First-principles data

* Ti2TaW5 in C2/m, biaxial ε∥ = +1.5%, (001) plane: DFT-LDA density of states within about 0.2 eV of the Fermi level 0.907 states/eV per atom
* MnCo2AuN in P4/mmm, on the lattice of MnCo2CuN: DFT-LDA density of states within about 0.2 eV of the Fermi level 1.026 states/eV per atom, spin polarisation near the Fermi level -21.44 %, largest spin moment on one atom 1.618 μB
* LaNi2Al3 in P6/mmm: MS-PBEl density of states within about 0.2 eV of the Fermi level 0.654 states/eV per atom
* CaAuC2 in Amm2: DFT (PBEsol) density of states within about 0.2 eV of the Fermi level 0.255 states/eV per atom, mean Fermi velocity 5.070 10⁵ m/s, shear modulus (Hill average) 48.06 GPa, Young's modulus (Hill average) 123.1 GPa, Drude plasma energy (mean over directions) 3.675 eV, resistivity times mean free path, ρλ (mean over directions) 20.47 10⁻¹⁶ Ω m²
* Zn2Al in Cmmm, using the Ag2Al cell parameters: optB86b-vdW density of states within about 0.2 eV of the Fermi level 0.334 states/eV per atom
* Sn3Ge3Pb2 in R3m: r2SCAN meta-GGA density of states within about 0.2 eV of the Fermi level 0.104 states/eV per atom
* ZrSeTe in P-3m1: HISS density of states within about 0.2 eV of the Fermi level 0.157 states/eV per atom
* VFeRhPt in Pmmm, +0.5% uniaxial strain along [001]: optB88-vdW (remark: doubtful) density of states within about 0.2 eV of the Fermi level 0.563 states/eV per atom, mean Fermi velocity 3.593 10⁵ m/s, spin polarisation near the Fermi level -69.00 %, largest spin moment on one atom 2.693 μB
* Zr3Au in P4/mmm: DFT-LDA density of states within about 0.2 eV of the Fermi level 0.707 states/eV per atom, mean Fermi velocity 3.220 10⁵ m/s
* CaAgGa2Si in Imm2: rSCAN density of states within about 0.2 eV of the Fermi level 0.201 states/eV per atom
* La2Pt2Al in Immm: HISS density of states within about 0.2 eV of the Fermi level 0.497 states/eV per atom
* Mn3Ag3O4 in R-3m: PBEsol+SOC (remark: not the ground state) density of states within about 0.2 eV of the Fermi level 0.340 states/eV per atom, largest spin moment on one atom 4.078 μB, largest orbital moment on one atom, in size 0.011 μB
* Ba2RuCuN in P4/mmm: DFT (PBEsol) density of states within about 0.2 eV of the Fermi level 0.385 states/eV per atom, shear modulus (Hill average) 30.41 GPa, Young's modulus (Hill average) 78.82 GPa, elastic constant C11 103.7 GPa, elastic constant C12 21.39 GPa, elastic constant C13 20.91 GPa
* SrCaCu2As2 in P-3m1: PBEsol+SOC density of states within about 0.2 eV of the Fermi level 0.127 states/eV per atom
* TiW3CN3 in P-6m2: WC density of states within about 0.2 eV of the Fermi level 0.267 states/eV per atom
* PtCu2 in P-62m, using the NiCu2 cell parameters: DFT-LDA density of states within about 0.2 eV of the Fermi level 0.454 states/eV per atom